crystal & system & functional & remark & ²⁷Al quadrupolar coupling constant [MHz] & Voronoi spin population of the atom [electrons] \\
\hline
α-alumina & complex of the H interstitial and a substitutional Ga impurity at the Al site (Hᵢ–Ga(Al)), charge 0, spin 1/2, about C3 symmetry, nucleus: Al with 6 O at 1.85 to 1.98 Å, 3.67 Å from the atom with the most spin, mean of 3 alike, the higher in isotropic coupling's size of 2 such & PBEsol on HSE06 geometries & this charge is never the stable one & 2.08 & 0.003 \\
wurtzite aluminum nitride & complex of a N-site vacancy and a substitutional Hf impurity at the Al site (V(N)–Hf(Al)), charge -1, spin 1/2, about C1 symmetry, nucleus: Al with 4 N at 1.87 to 1.90 Å, 5.28 Å from the atom with the most spin & PBEsol on HSE06 geometries & - & 2.09 & 0.011 \\